Computed values

r2SCAN+rVV10 run on NF3 on TiN(111) terminated by a complete O layer in the following N positions, with H on one third of the O, coverage 1.08 per nm², reacted: split into NF2 (on Ti) and F (on Ti), 1 F-N bond opened (remark: not checked against measurements; an idealized termination; other products may be lower) finished: reactive adsorption energy from the gas (negative if exothermic) = -3.47 eV
r2SCAN on r2SCAN+rVV10 geometries run on substrate-free (001) film of beta-Ga2O3 (C2/m) made up of 6 cationic layers, indexed on a 12.2 × 3.0 × 5.8 Å cell, 2×1 cell, with 1 × (O added as a peroxide) on each face per 37 Å² cell (remark: not checked against measurements) finished: surface energy (mean of both faces, relative to the crystal and free O2 at 0 K) = 1.54 J/m2, energy relative to the bulk β (C2/m) phase and free O2 at 0 K = 298.3 meV per cation, energy change from the bare film (per O added as a peroxide, taking up O2, negative if favorable) = -0.172 eV, magnitude of the difference between its faces' vacuum levels = 0.00 eV
HSE06 on r2SCAN geometries run on amorphous Ga-Zn-O with Ga:Zn = 1:1, O atom (bonded to 1 Ga and 3 Zn; 2.90 Å from the defect) at an O vacancy holding one H (charge +1; as H on metal; the missing O was bonded to 2 Ga and 2 Zn; nearest metals Ga at 1.8 Å, Zn at 2.0 Å, Ga at 2.5 Å, Zn at 2.7 Å and Zn at 2.9 Å) (remark: such values missed their lab check; a learned potential made the glass) finished: quadrupole coupling C_Q of ¹⁷O = -2.34 MHz
PBEsol on r2SCAN geometries run on HfO2, O recoil, monoclinic baddeleyite, a < b < c, β = 99°, PKA coordinated by 4 Hf, 192-atom supercell at 0 K, recoil direction about 3° from [010] and 48° from the direction to a bonded neighbor, impact parameter 0.4 Å to the O atom 2.7 Å ahead, single trajectory at a PKA energy of 24.8 eV (remark: not checked against measurements) finished: energy stored in the relaxed damage = 4.74 eV
rev-vdW-DF2 on r2SCAN+rVV10 geometries run on carbon-doped oxide (SiCOH) with one CH3 per Si (amorphous Si22C22O33H66 model), one HCl molecule, min.-energy site, 1 cell, d(center–nearest atom) = 1.41 Å in pristine glass, min. contact d(H···O) = 1.78 Å (remark: not checked against measurements; the glass is a bond-switching model) finished: solution energy (from the free gas, negative if bound) = -0.38 eV
harmonic transition-state theory on rev-vdW-DF2 run on SiHF2_ads → SiF2_ads + H_ads on silicon-terminated Mo3Si(110) (remark: this method missed its lab check on barriers) finished: log10 of the forward rate constant in s⁻¹ (200 °C) = 9.2, log10 of the forward rate constant in s⁻¹ (300 °C) = 9.9, log10 of the forward rate constant in s⁻¹ (400 °C) = 10.4, log10 of the backward rate constant in s⁻¹ (300 °C, per site at unit coverages) = 12.3
transition-state theory on rev-vdW-DF2//r2SCAN+rVV10 run on bare Ru(0001), reaction Ru(tmm)(CO)3 → C7H5O3Ru* + H* (by C-H scission; Ru(tmm)(CO)3 = tricarbonyl(trimethylenemethane)ruthenium) at a full inhibitor layer of pyridine (bound by pyridine → pyridine*; 2.5 per nm²), 1.57 nm² cell, gas at 10 Pa (remark: not checked against measurements; an unconfirmed saddle; assumes that the H is carried off; the inhibitors move aside, over an unknown barrier; with estimated vibrations) finished: log10 of the net rate per site in s⁻¹, ignoring competing reactions (150 °C) = -10.2, log10 of the net rate per site in s⁻¹, ignoring competing reactions (250 °C) = -8.5, log10 of the net rate per site in s⁻¹, ignoring competing reactions (350 °C) = -7.3
r²SCAN run on Si_Hf defect in an MIM stack of orthorhombic Hf0.5Zr0.5O2 between TiN(111) electrodes with an excess of 5.6 O/nm², 2.0 Å from the electrode surface plane at interface 1, coordinated by 7 O, 6.3×10¹³ cm⁻² (remark: one site in one model; the defect moves or rebonds away from this site) finished: number of Bader electrons that the electrode gains from the defect = -0.59, length of the Si atom's shortest bond, to O = 1.66 Å, Bader charge of the Si atom = 0.82 e
r2SCAN+rVV10 run on (210) surface of antipolar orthorhombic (Pbca) ZrO2, long axis a, bare, lowest termination found (remark: not checked against measurements) finished: surface energy = 1.87 J/m²
r²SCAN run on ZnO (P63mc) at a doping level of 2.6×10²¹ cm⁻³ (6.25% substitution of Zn by Lu), periodic dopants in charge state q = 0, undoped lattice parameters from r2SCAN, w/o SOC (remark: not checked against measurements) finished: shift on doping of the lowest level into which the valence band edge splits = -0.589 eV, spectral weight of the lowest level into which the valence band edge splits = 8 %, shift on doping of the second-lowest level into which the valence band edge splits = -0.009 eV, spectral weight of the second-lowest level into which the valence band edge splits = 77 %
HSE run on Dy2O3 [Ia-3], S on O's site (remark: the host's gap may be too narrow; 4f levels left out) finished: transition level above valence band (+4/+2) = 0.98 eV, transition level below conduction band (+4/+2) = 4.49 eV, transition level above valence band (+2/0) = 1.70 eV, transition level below conduction band (+2/0) = 3.77 eV, transition level above valence band (0/-1) = 5.18 eV, transition level below conduction band (0/-1) = 0.29 eV
HSE run on zircon-type HfSiO4, silicon vacancy, total spin moment of 1 μB in the -3 charge state and 0 μB in the -4 charge state, with a metastable structure in the -4 charge state (remark: one charge is never the lowest (negative U); such values missed their lab check) finished: relaxation energy (charge -3, from the geometry of charge -4) = 1.46 eV, Huang Rhys factor (charge -3, from the geometry of charge -4) = 52, effective phonon energy (charge -3, along the -3/-4 configuration coordinate) = 24 meV, relaxation energy (charge -4, from the geometry of charge -3) = 1.70 eV, Huang Rhys factor (charge -4, from the geometry of charge -3) = 62, effective phonon energy (charge -4, along the -3/-4 configuration coordinate) = 24 meV
B2GP-PLYP-D3(BJ)//ωB97X-D3(BJ) run on ion-pair production in the gas phase (e + BH2(OH) → BH2⁺ + OH⁻ + e) (remark: not checked against measurements) finished: thermochemical threshold energy at 0 K = 12.88 eV
HSE run on bixbyite In2O3, diffusion of the Ga_In-V_In complex, path: the lowest for long-range travel, charge -3 (remark: not checked against measurements) finished: migration barrier = 1.93 eV
transition-state theory on rev-vdW-DF2//r2SCAN+rVV10 run on OH-terminated amorphous Al2O3 (7.2 OH nm⁻²), WCl5 adsorbed on a full inhibitor layer of acetylacetone (enol) (bound by Hacac + OH* → C5H7O2* + H2O; 3.6 per nm²), less one molecule per cell,, surface cell area 1.11 nm² (remark: not checked against measurements; one patch of a glass that a learned potential made; the slab has a lower form; with estimated vibrations) finished: Arrhenius activation energy of molecular desorption (400 °C) = 0.77 eV, log10 of the rate constant of molecular desorption in s⁻¹ (250 °C) = 10.6, log10 of the rate constant of molecular desorption in s⁻¹ (400 °C) = 12.3
r²SCAN run on amorphous In-Ga-Zn oxide (In:Ga:Zn = 3:1:2) (remark: a learned potential made the glass; not checked against measurements) finished: mean electron effective mass = 0.213 m_e
transition-state theory on PBE0-D3(BJ) run on the gas-phase reaction WCp2H2 + NH3 → WCp2H(NH2) + H2 (remark: not checked against measurements; the barrier from the reactants' complex may be much higher) finished: log10 of the rate per molecule in s⁻¹ under 100 Pa of the co-reactant (200 °C) = -24.1, log10 of the rate per molecule in s⁻¹ under 100 Pa of the co-reactant (300 °C) = -19.4, log10 of the rate per molecule in s⁻¹ under 100 Pa of the co-reactant (400 °C) = -16.0
HSE06 ΔSCF on r2SCAN+rVV10 geometries run on amorphous InGaZnO4 with a surface OH density of 6.9 nm⁻², surface In atom (bonded to 5 O; 1.4 Å below the surface's top heavy atom) (remark: its lab check passed, but had no case like this; one small patch, and a learned potential made the glass; the surface is metastable, as it has a lower form) finished: core-level In 3d5/2 binding-energy shift (relative to the substrate's own line) = 0.73 eV
CCSD(T)//ωB97X-D3(BJ) run on the gas-phase silylation ZrCl4 + SiH2Cl2 → Zr(SiHCl2)Cl3 + HCl (remark: not checked against measurements; its basis overbinds saddles with such heavy atoms, so the barrier is probably too low) finished: activation enthalpy at 298 K (from separated reactants, singlet path) = 191.5 kJ/mol
r2SCAN+rVV10 run on pristine Cu(111), reaction 2 CH3SO3* → C2H6SO3* + SO3* at a full inhibitor layer of methanesulfonic acid (bound by MeSO3H → CH3SO3* + ½ H2; 5.4 per nm²), surface cell area 1.48 nm² (remark: this method missed its lab check on layers' densities and losses) finished: activation barrier = 2.07 eV
ωB97X-D3(BJ) run on the transition state of the gas-phase reaction Hf(CH3O)3Cp + SiH3OH → Hf(OSiH3)(CH3O)3 + CpH, singlet path; second reactant: a molecular model of a lone silanol, in its smallest model; surface modeled: silica finished: magnitude of the imaginary frequency = 1180 cm-1, total Hirshfeld charge on the first reactant's atoms = 0.09 e
HSE run on MgO [Fm-3m, No. 225], substitutional sodium impurity at the magnesium site (remark: a further charge may be stable; not checked against measurements) finished: highest stable charge = 0.00 e, lowest stable charge = -1 e
PBEsol on HSE06 geometries run on 4H-SiC, pair made of the silicon vacancy and a substitutional fluorine impurity at the carbon site, 4H polytype, charge 0, spin 1/2, on the hexagonal site of C and the quasi-cubic site of Si, about C1 symmetry, nucleus: C with 4 Si at 1.87 to 1.90 Å, 2.93 Å from the atom with the most spin finished: isotropic ¹³C hyperfine coupling a = 12.4 MHz, axial ¹³C hyperfine coupling b (A∥ = a + 2b) = 2.84 MHz, net spin on the atom (in its Voronoi cell) = 0.027 electrons
r2SCAN+rVV10 run on a 6-atom Ru cluster on bare rutile TiO2(110), lowest flat-lying form (remark: depends on the slab's thickness; the flat form isn't level) finished: shortest Ru-Ru distance within the cluster = 2.26 Å, shortest distance to a surface O atom = 2.01 Å, net Bader charge on the cluster = 1.36 e, net Hirshfeld spin moment on the cluster = 2.0 μB, adhesion energy against the free cluster frozen in this shape (positive if bound) = 7.72 eV
HSE06 (relaxed in HSE06) + transition-state theory with r2SCAN prefactors run on O-site vacancy in amorphous quaternary In–Ga–Zn–O, In:Ga:Zn = 1:1:2, averaged across samples (remark: a learned potential made the glass; not checked against measurements) finished: activation energy of the defect's diffusivity (charge +2, 100 to 400 °C) = 1.22 eV
r2SCAN + Boltzmann transport with a constant mean free path run on K2Ni12As7 [P-6, No. 174], cell and coordinates from the r²SCAN meta-GGA (remark: not checked against measurements) finished: transverse orbital magnetoresistance Δρ/ρ (averaged over three axes, with field times mean free path at 100 T nm) = 2.5 %, transverse orbital magnetoresistance Δρ/ρ (averaged over three axes, with field times mean free path at 1000 T nm) = 78 %, longitudinal orbital magnetoresistance Δρ/ρ (averaged over three axes, with field times mean free path at 100 T nm) = 1.3 %, longitudinal orbital magnetoresistance Δρ/ρ (averaged over three axes, with field times mean free path at 1000 T nm) = 26 %
ωB97M-V//r2SCAN+rVV10 with a CCSD(T) cluster correction run on Si-H-terminated α-cristobalite SiO2(101) (4.9 groups/nm²), reaction Si-H* + aniline → Si-NHPh* + H2, surface cell area 1.63 nm² (remark: not checked against measurements) finished: reaction energy (from the separated reactants to the adsorbed products) = -0.88 eV, reaction energy (from the separated reactants to the separated products) = -0.81 eV, desorption energy of the gaseous product = 0.06 eV
GGA-PBEsol run on TaN(001)/a-HfO2/TaN(001) stack with an interstitial O, interface 2, 1.9 Å from the electrode's surface plane, 8.0×10¹³ /cm² (remark: one site in one model; includes a wider rearrangement of the stack; only its sign was checked against measurements) finished: shift of the electron barrier (positive if the effective work function rises) = -0.10 eV
r2SCAN+rVV10//rev-vdW-DF2 run on scission of SiH3Cl* into SiH3* and Cl* on the (011) face of PtSi terminated by Si (axes b < a < c) (remark: not checked against measurements) finished: reaction energy (each species adsorbed separately) = -1.64 eV
LAK + Boltzmann transport run on C54 TiSi2(001) roughened by 0.5 monolayer of its own atoms on random lattice sites, mean of 2 samples, 157 Å² surface cell, with a the shortest axis and c the longest (remark: the same calculation in r2SCAN missed its lab check on pure metals; the bare face reconstructs in this cell) finished: diffuseness 1 - p of electron scattering (share of drift momentum lost, 0 if specular) = 0.777, added resistivity times thickness per surface of a thick film (averaged over current directions) = 12.72 μΩ cm nm, added resistivity times thickness per surface of a thick film (current along [100]) = 14.63 μΩ cm nm, added resistivity times thickness per surface of a thick film (current along [010]) = 10.77 μΩ cm nm
transition-state theory on r2SCAN+rVV10 run on BPSG oxide with atomic ratios B/Si = 3/14 and P/Si = 2/14 (simulation cell Si28B6P4O75), one NH3 molecule, at the bottleneck window of one cell, a ring made up of 5 Si, 1 B, 1 P and 7 O, centered 2.14 Å from the nearest atom of the guest-free glass, shortest contact r(H···O) = 2.12 Å (remark: not checked against measurements; the glass is a bond-switching model; a lower path may be missing; uncertain by an order of magnitude or more; a real film may be far more permeable) finished: log10 of the permeability in mol/(m s Pa) (that cell's, dilute gas, 200 °C) = -19.8, log10 of the permeability in mol/(m s Pa) (that cell's, dilute gas, 400 °C) = -18.5, log10 of the permeability in mol/(m s Pa) (that cell's, dilute gas, 900 °C) = -17.0
r2SCAN molecular dynamics run on pristine Mo(110), one impact of a neutral 15 eV Ar atom, target at 0 K, bombarded at normal incidence, line of incidence 0.87 Å from Mo in the surface plane and 0.84 Å from Mo 2.1 Å beneath it, depth zero at the highest host atom, negative on the vacuum side (remark: one trajectory, not a mean) finished: gain in potential energy (at 1.3 fs) = -0.03 eV, gain in potential energy (at 8.9 fs) = -0.01 eV, gain in potential energy (at 16.6 fs) = 0.17 eV, gain in potential energy (at 24.3 fs) = 1.12 eV, gain in potential energy (at 32.9 fs) = 6.92 eV, gain in potential energy (at 37 fs) = 9.69 eV